Simulation summary

DFT-r2SCAN predicts that Zr2CrAu (Fm-3m) (on the lattice of Zr2MoAu) has an average DOS within approximately ±0.2 eV of the Fermi level of 0.909 states/eV per atom, a ⟨vF⟩ of 3.463 10⁵ m/s, a spin polarization ratio near the Fermi energy of -16.79 % and a largest local spin magnetic moment μ_spin of 3.510 μ_B.
optB88-vdW predicts that ordered RuAl1.75In1.25 (Cm, #8) (remark: doubtful: it includes the strain energy of another functional's geometry) has an E_mix (ref. RuIn3 and RuAl3, both P42/mnm) of 57.55 meV per atom.